Calculations on BaPtAgIn (R3m, rhombohedral) with r²SCAN yield a mean Bader basin volume (Ba) of 29.3 Å³, a mean Bader basin volume (Pt) of 29.6 Å³, a mean Bader basin volume (Ag) of 25.4 Å³ and a mean Bader basin volume (In) of 24.1 Å³.

Calculations on Gd₂GeMoO₈ (I-4, tetragonal) with r²SCAN yield a mean Bader basin volume (Gd) of 13.7 Å³, a mean Bader basin volume (Ge) of 7.3 Å³, a mean Bader basin volume (Mo) of 9.4 Å³ and a mean Bader basin volume (O) of 13.0 Å³.

With r2SCAN+U+rVV10, we obtain for WCl3 (P1) a mean Bader basin volume (W) of 14.1 Å³ and a mean Bader basin volume (Cl) of 26.3 Å³.

Calculations on YIr2In7 (I4/mmm) with r²SCAN yield a mean Bader basin volume (Y) of 16.9 Å³, a mean Bader basin volume (Ir) of 25.3 Å³ and a mean Bader basin volume (In) of 22.6 Å³.